We ran r2SCAN on ZrVAg (space group P4/nmm) and found that its density of states within about 0.2 eV of the Fermi level is 0.839 states/eV per atom.

We ran PBEsol+DMFT on FeSb2Se4 (space group P-1) (remark: not the ground state) and found that its largest lasting moment of a d shell in the paramagnet is 3.046 μB and its largest instantaneous moment of a d shell is 3.141 μB.

We ran PET-OMat-S (machine-learned potential) on Cd2Zn4STe2Se3 (space group Cm) and found that its bulk modulus is 48 GPa.

When Sn4S2OSe3Te2 (space group Pm) is calculated with r2SCAN+rVV10, the density is 5.677 g/cm³, the mean distance to the nearest neighbour is 2.571 Å, the lattice constant a is 6.469 Å, the lattice constant b is 3.778 Å, the lattice constant c is 12.53 Å and the β of the conventional cell is 90.69 °.

When V4Ru3Co (space group P4/mmm) is calculated with PBEsol+DMFT, the largest lasting moment of a d shell in the paramagnet is 0.854 μB, the largest instantaneous moment of a d shell is 1.919 μB and the mass enhancement of the quasiparticles is 1.812.

When a neutral O vacancy (site 1 of 3) in Ti4CO5 (space group P-1) (30-atom cell) is calculated with SOGGA11, the density of states within about 0.4 eV of the Fermi level is 0.395 states/eV per atom.

When CuTiGe(010) (space group Pnma) (3.8 Å thick layer) is calculated with HSE06, the density of states within about 0.2 eV of the Fermi level is 0.535 states/eV per atom.

We ran GFN1-xTB (tight binding) on Ti2V2AlN3 (space group P6_3/mmc) and found that its shear modulus (Hill average) is 84.66 GPa, its Young's modulus (Hill average) is 214.4 GPa, its elastic constant C11 is 307.1 GPa, its elastic constant C12 is 113.7 GPa, its elastic constant C13 is 85.10 GPa and its elastic constant C33 is 220.7 GPa.

When a Pb_Cu center in CuHg2InS4 (space group Pmn2_1) (1/4 substitution) is calculated with r2SCAN+rVV10, the substitution energy is 1.11 eV.

We ran r2SCAN+rVV10 on Sr2CaNbO6 (space group P2_1/c) and found that its density of states within about 0.4 eV of the Fermi level is 0.963 states/eV per atom.

We ran PBEsol on an As_Se center in MnNi3Se4 (space group P-43m) (1/16 substitution) (remark: doubtful: the average over energy may be far from the value at the Fermi level itself, and can even change the other way) and found that its density of states within about 0.4 eV of the Fermi level is 0.668 states/eV per atom.

We ran SevenNet-0 (machine-learned potential) on CaZrO3(0001) (space group R-3) (10.1 Å thick layer) and found that its surface energy is 0.76 J/m².

We ran PBEsol on a Cu_Ag center (site 2 of 2) in BaAg2SnS3Se (space group P1) (1/8 substitution) and found that its computed widest gap near the Fermi level is 0.303 eV and its computed gap between filled and empty levels is 0.303 eV.

We ran PBEsol+DMFT on Na substituting for Li in K2Li2RhO4 (space group C2/m) (25% Na) and found that its largest lasting moment of a d shell in the paramagnet is 0.767 μB and its largest instantaneous moment of a d shell is 1.412 μB.

When Ti2MoAu (space group Fm-3m) is calculated with r2SCAN-L, the density of states within about 0.4 eV of the Fermi level is 0.875 states/eV per atom.

We ran LDA on the (110) surface of MgAl2GeO6 (space group C2/c) (12.5 Å film) and found that its electron affinity is 4.83 eV.

When a neutral Cd vacancy (site 4 of 5) in Cd5ZnS3Se3 (space group Cm) (24-atom cell) is calculated with r2SCAN (remark: doubtful: the moment doesn't fit the electron count, so bands are partly filled on this k-mesh), the net spin moment of the cell is 1.556 μB and the largest spin moment on one atom is 0.252 μB.

When a Nb_Hf center in Hf2Cr3Si (space group P6_3/mmc) (1/12 substitution) is calculated with SOGGA (remark: doubtful: it includes the strain energy of another functional's geometry), the substitution energy is -0.03 eV.

When a P_Se center (next to 1 Ca, 4 Mg and 1 Mn) in CaMg2MnSe4 (space group Fmmm) (1/16 substitution) is calculated with PBEsol, the net spin moment of the cell is 1 μB and the largest spin moment on one atom is 4.224 μB.

When the (110) surface of Mo3Cr (space group P4/mmm) (4.3 Å film) is calculated with HISS, the computed band gap is 0.00 eV.

We ran HSE06 on a Lu_Ti center in half-Heusler TiPtGe (space group F-43m) (1/8 substitution) (remark: doubtful) and found that its net spin moment of the cell is 0.250 μB and its largest spin moment on one atom is 0.030 μB.

When ordered Ga0.4Al0.5In0.1P0.4Sb0.6 (space group Cm) is calculated with r2SCAN, the volume is 25.9 Å³ per atom.

When Fe4Co5(100) (space group I4/mmm) (8.4 Å thick layer) is calculated with LDA, the density of states within about 0.2 eV of the Fermi level is 1.089 states/eV per atom, the spin polarisation near the Fermi level is -70.15 % and the largest spin moment on one atom is 3.050 μB.

We ran PBEsol on Rh5CuAl6(001) (space group Immm) (12.8 Å thick layer) and found that its work function is 4.81 eV.

We ran PBEsol on SrCuZn2Ga(100) (space group Imm2) (8.5 Å thick layer) and found that its surface energy is 0.97 J/m².

We ran HISS on Mg2La3In(110) (space group P4/mmm) (5.5 Å thick layer) and found that its computed band gap is 0.00 eV.

We ran BEEF-vdW on a Zn_Si center in HfNi2Si2 (space group I4/mmm) (1/10 substitution) and found that its substitution energy is 1.59 eV.

When a neutral K_i center in KBaVF6 (space group P3m1) (27-atom supercell) is calculated with PBEsol, the computed widest gap near the Fermi level is 4.100 eV and the computed gap between filled and empty levels is 0.000 eV.

We ran PBEsol on Mn3Pt(311) (space group Pm-3m) (5.4 Å thick layer) (remark: doubtful) and found that its density of states within about 0.2 eV of the Fermi level is 1.164 states/eV per atom, its spin polarisation near the Fermi level is -6.57 % and its largest spin moment on one atom is 3.664 μB.

When SrAg2Te2 (space group C2/c) is calculated with SevenNet-0 (machine-learned potential) (remark: without LO-TO splitting), the top optical phonon is 159 cm⁻¹.

We ran PBEsol on K2PdS2 (space group Cmc2_1) and found that its volume is 24.3 Å³ per atom.

We ran revTPSS on 211 MAX phase Ta2AlC and found that its density of states within about 0.4 eV of the Fermi level is 0.303 states/eV per atom.